DFT results

We ran RPBE on the (111) facet of palladium (Pd) (15.7 Å film) (remark: doubtful: it includes the strain energy of another functional's geometry) and found that its surface energy is 1.07 J m-2. Measurements on Pd (fcc, Fm-3m) find a mean surface energy of 2.1 J/m².
When a neutral palladium monovacancy in CsCl-type MgPd (32-atom cell) is calculated with PBEsol, the DOS within ~0.4 eV of EF is 0.364 states/eV per atom.
When a (001)-oriented film of hafnium carbide (HfC) (about 12 Å thick, with Zr for the outermost Hf) is calculated with PBEsol, the workfunction is 4.04 eV.
We ran RPBE on a (110)-oriented zinc-blende SnGe surface (8.8 Å film, hydrogen-capped) and found that its E_vac − E_CBM is 3.74 eV.
When Lu₂AlGaO₆ (space group R3) is calculated with r2SCAN, the polycrystalline longitudinal elastic wave velocity vl is 5.782 km/s, the polycrystalline transverse sound velocity is 3.249 km/s and the Debye temperature (elastic) is 490.0 K.
We ran r2SCAN on rock-salt tin selenide (space group Fm-3m) and found that its lattice constant a is 6.009 angstrom, its mass density is 6.052 g/cm3, its mean nearest-neighbour distance is 3.004 angstrom and its avg. distance from Sn to its 6 NNs is 3.004 angstrom. In the lab, it shows a = 6.02 Å (cF8). In the lab, SnSe (Pnma) shows a density of 6.179 g/cm³ (273 K).
When a copper-for-palladium substitution in potassium tetrabromopalladate(II) (K₂PdBr₄) (space group P4/mmm) (16.7% Cu) is calculated with PBE, the total spin magnetic moment of the cell is 1 Bohr magnetons and the maximum local spin moment is 0.443 Bohr magnetons.
When Ta substituting for Ti in 1T-TiS2 (space group P-3m1) (1 in 9) is calculated with r2SCAN+D3(BJ), the lattice constant a is 3.398 angstrom, the length of lattice vector c is 5.718 angstrom, the mean distance between the dopant and its 6 nearest neighbours is 2.438 angstrom and the relative change in volume per atom is 0.284 %.